formula & case & functional & remark & harmonic Gibbs free energy of adsorption at 10 Pa and 200 °C [eV] & harmonic Gibbs free energy of adsorption at 10 Pa and 300 °C [eV] & harmonic Gibbs free energy of adsorption at 10 Pa and 400 °C [eV] \\
\hline
CH3CH2CH2CH3 adsorbed on Al-terminated Al3Ti(110) & - & rev-vdW-DF2 & this method missed its lab check on binding energies & 0.76 & 0.99 & 1.20 \\
Pt(PF$_3$)$_4$(ads) on PtSi(011) (b < a < c setting) with outermost Si layer & - & rev-vdW-DF2 & this method missed its lab check on binding energies & 0.83 & 1.10 & 1.36 \\
MoI3 adsorbed on Si-terminated hexagonal MoSi2(10-11) & - & rev-vdW-DF2 & this method missed its lab check on binding energies; the surface itself rearranges; some starts fell apart, so it may be short-lived & -2.94 & -2.63 & -2.33 \\
Sc(Me-amd)3 adsorbed on Al/Sc-terminated Al3Sc(111) & Me-amd: N,N'-dimethylacetamidinate & rev-vdW-DF2 & this method missed its lab check on binding energies & -0.71 & -0.32 & 0.06 \\
CH$_3$Cl adsorbed on θ-CuAl$_2$(001) with Al termination & - & optB88-vdW//rev-vdW-DF2 & the same calculation in rev-vdW-DF2 missed its lab check on binding energies & 0.66 & 0.86 & 1.06 \\
CH$_3$CCH adsorbed on IrAl(110) exposing both Al and Ir atoms & - & r²SCAN+rVV10//rev-vdW-DF2 & the same calculation in rev-vdW-DF2 missed its lab check on binding energies & -1.68 & -1.41 & -1.14 \\
CHCCHCO/Ru(10$\bar{1}$1) adsorption system & - & r²SCAN+rVV10//rev-vdW-DF2 & the same calculation in rev-vdW-DF2 missed its lab check on binding energies & -4.22 & -3.89 & -3.57 \\
CH$_3$CCH adsorbed on the (010) surface of ScSi with mixed Sc/Si termination (lattice parameters c < a < b) & - & optB88-vdW//rev-vdW-DF2 & the same calculation in rev-vdW-DF2 missed its lab check on binding energies & -0.50 & -0.23 & 0.04 \\
PH$_3$* on NiSi(010) (Ni/Si termination, cell with b < a < c) & - & RPBE//rev-vdW-DF2 & the same calculation in rev-vdW-DF2 missed its lab check on binding energies & 0.67 & 0.89 & 1.12 \\
CH3 adsorbed on Si-terminated CoSi2(111) & - & rev-vdW-DF2 & this method missed its lab check on binding energies & -1.10 & -0.86 & -0.62 \\
N$_2$ adsorbed on CoSi(100) exposing both Co and Si atoms & - & r²SCAN+rVV10//rev-vdW-DF2 & the same calculation in rev-vdW-DF2 missed its lab check on binding energies; the slab's lower magnetic state isn't used & 0.01 & 0.23 & 0.45 \\
HCl adsorbed on the (111) facet of NiSi$_2$ with Si as the terminating layer & - & optB88-vdW//rev-vdW-DF2 & the same calculation in rev-vdW-DF2 missed its lab check on binding energies & 0.71 & 0.89 & 1.08 \\
MoI$_4$ adsorbed on the (110) facet of Mo$_5$Si$_3$ with Si as the terminating layer & - & optB88-vdW//rev-vdW-DF2 & the same calculation in rev-vdW-DF2 missed its lab check on binding energies; some starts fell apart, so it may be short-lived & -2.09 & -1.79 & -1.49 \\
MoOBr$_4$ on β-Mo$_2$N(001) with both Mo and N atoms in the terminating layer & - & rev-vdW-DF2 & this method missed its lab check on binding energies & -5.01 & -4.72 & -4.43 \\
adsorbed CH$_3$OH on the Ni-terminated (100) surface of δ-Ni$_2$Si (axis convention b < a < c) & - & RPBE//rev-vdW-DF2 & the same calculation in rev-vdW-DF2 missed its lab check on binding energies & 0.85 & 1.09 & 1.31 \\
AlF adsorbed on RhAl(110) exposing both Al and Rh atoms & - & rev-vdW-DF2 & this method missed its lab check on binding energies & -1.72 & -1.49 & -1.26 \\
SiBr$_3$I on Si-terminated C54-TiSi$_2$(111) & - & r²SCAN+rVV10//rev-vdW-DF2 & the same calculation in rev-vdW-DF2 missed its lab check on binding energies & 0.82 & 1.08 & 1.34 \\
SiH$_3$F/Ir(211) adsorption system & - & optB88-vdW//rev-vdW-DF2 & the same calculation in rev-vdW-DF2 missed its lab check on binding energies; some starts fell apart, so it may be short-lived & 0.65 & 0.86 & 1.06 \\
Si$_2$H$_6$/Mo(321) adsorption system & - & r²SCAN+rVV10//rev-vdW-DF2 & the same calculation in rev-vdW-DF2 missed its lab check on binding energies; some starts fell apart, so it may be short-lived & -2.00 & -1.75 & -1.50 \\
NH$_3$ on Si-terminated HfSi(210) (b < c < a setting) & - & RPBE//rev-vdW-DF2 & the same calculation in rev-vdW-DF2 missed its lab check on binding energies & 0.22 & 0.44 & 0.65 \\
NHNH/Rh(211) adsorption system & - & RPBE//rev-vdW-DF2 & the same calculation in rev-vdW-DF2 missed its lab check on binding energies & -0.15 & 0.12 & 0.39 \\
TiCpCl3 adsorbed on Al-terminated γ-TiAl(110) & - & r²SCAN+rVV10//rev-vdW-DF2 & the same calculation in rev-vdW-DF2 missed its lab check on binding energies; the energy of spin polarization is rev-vdW-DF2's; the slab's lower magnetic state isn't used & 0.38 & 0.64 & 0.89 \\
SiClF3 adsorbed on Si-terminated MnP-type RhSi(011) (axes b < a < c) & - & optB88-vdW//rev-vdW-DF2 & the same calculation in rev-vdW-DF2 missed its lab check on binding energies & 0.76 & 0.99 & 1.21 \\
CH$_3$CCH on CsCl-type RuSi(110) terminated by both Ru and Si & - & RPBE//rev-vdW-DF2 & the same calculation in rev-vdW-DF2 missed its lab check on binding energies & 0.49 & 0.76 & 1.03 \\
CH$_3$I/ε-TaN(10$\bar{1}$1) (N-terminated surface) & - & RPBE//rev-vdW-DF2 & the same calculation in rev-vdW-DF2 missed its lab check on binding energies & 0.36 & 0.58 & 0.80 \\
I2/t-WSi$_2$(112) (Si-terminated) & - & r²SCAN+rVV10//rev-vdW-DF2 & the same calculation in rev-vdW-DF2 missed its lab check on binding energies; some starts fell apart, so it may be short-lived & -0.23 & 0.00 & 0.23 \\
SiBr$_2$ adsorbed on the (10$\bar{1}$2) facet of NbSi$_2$ with Si as the terminating layer & - & r²SCAN+rVV10//rev-vdW-DF2 & the same calculation in rev-vdW-DF2 missed its lab check on binding energies & -1.05 & -0.79 & -0.53 \\
Al(CH$_3$CH(CH$_2$)CH$_3$)I2* on Al-terminated Al$_3$Ta(110) & - & rev-vdW-DF2 & this method missed its lab check on binding energies & -0.88 & -0.59 & -0.30 \\
Al(C$_2$H$_5$)Cl$_2$ adsorbed on the (100) facet of RuAl with Al as the terminating layer & - & optB88-vdW//rev-vdW-DF2 & the same calculation in rev-vdW-DF2 missed its lab check on binding energies & -0.94 & -0.66 & -0.38 \\
CH$_3$CHCH$_2$/Co(0001) adsorption system & - & rev-vdW-DF2 & this method missed its lab check on binding energies & 0.13 & 0.40 & 0.66 \\
[Al(N(CH$_3$)$_2$)2Cl] adsorbed on the CoAl(110) slab with both Al and Co in its terminating layer & - & rev-vdW-DF2 & this method missed its lab check on binding energies & -1.05 & -0.74 & -0.43 \\